Simulation summary

## hexagonal Nb₂TiN₃ (space group No. 187), point defect P_N (next to 6 Nb), 1 in 12
MS-PBEl results
remark: doubtful: it includes the strain energy of another functional's geometry
energy of substitution: 2.82 eV

## cadmium tin phosphide chalcopyrite, point defect Ga_Cd, 1 in 8
DFT (LDA) results
energy of substitution: 0.15 eV

## monoclinic Si₈CGe₇ (space group No. 6)
r2SCAN+SOC results
DOS within ~0.4 eV of E_F: 0.058 states/eV per atom

## orthorhombic sodium ozonide (NaO₃) (space group No. 44), (010) surface plane, 8.1 Å film
HSE03 results
E_vac − E_F: 5.71 eV

## RbCdSbBr5Cl (space group P1)
rSCAN results
remark: doubtful: it includes the strain energy of another functional's geometry
mixing enthalpy with respect to P312 RbCdSbCl₆ and P312 RbCdSbBr₆: -0.608 meV per atom

## tetragonal AgYLaMg(110) surface (space group No. 99), 5.3 Å film
vdW-DF-C09 results
DOS within ~0.2 eV of E_F: 0.967 states/eV per atom

## cubic Sn₂Ca₆O (space group No. 225), point defect V_Sn×, 36-atom cell, from the pure elements
vdW-DF results
remark: doubtful: it includes the strain energy of another functional's geometry
energy of formation: 4.34 eV

## orthorhombic PdSc(010) surface (space group No. 63), 9.8 Å film
DFT-PBEsol results
DOS within ~0.2 eV of E_F: 0.719 states/eV per atom

## orthorhombic Ag₃CrS₄ (space group No. 42)
DFT-HSE06 results
largest single-site spin moment (m_max): 2.018 μB

## Au3Ag4Sn2 (space group C2/m)
PET-OMAD-S (machine-learned potential) results
G_VRH: 19.74 GPa
aggregate Young's modulus Y (VRH): 55.68 GPa
Poisson's ratio (Hill): 0.410
longitudinal wave velocity of the polycrystalline aggregate: 3.175 km/s
isotropic aggregate V_S: 1.238 km/s
Debye temperature from elastic constants: 159.3 K

## orthorhombic In₆Mg₂Sr(100) surface (space group No. 71), 8.9 Å film
DFT-r2SCAN results
mean nearest-neighbour (NN) spacing: 2.957 Å
vertical distance between the film's topmost and bottommost nuclei: 8.033 Å
minimum nearest-neighbour distance: 2.824 Å

## tetragonal SnGa₈ (space group No. 139)
DFT-PBEsol results
unit-cell edge length a: 8.692 Å
lattice parameter c: 4.515 Å
calculated density: 6.586 g/cm^3
mean nearest-neighbour (NN) spacing: 2.830 Å
minimum nearest-neighbour distance: 2.774 Å

## rhombohedral La₂AsTe (space group No. 160), point defect I_Te, 1 in 13
DFT-r2SCAN results
energy of substitution: 0.47 eV

## Pb3O4 (space group Pbam), (100) surface, 6.8 Å film
DFT-PBEsol results
surface energy: 0.30 J/m²

## tetragonal CaCs₂F₄ (space group No. 139), point defect Ba_Cs, 1 in 10
DFT-r2SCAN results
energy of substitution: 0.93 eV

## tetragonal Ni₂La₂O₅ (space group No. 84)
DFT-HSE06 results
unit-cell edge length a: 6.614 Å
lattice parameter c: 5.375 Å
calculated density: 6.713 g/cm^3
mean nearest-neighbour (NN) spacing: 2.047 Å
mean interatomic distance between lanthanum and its 8 nearest neighbouring atoms: 2.530 Å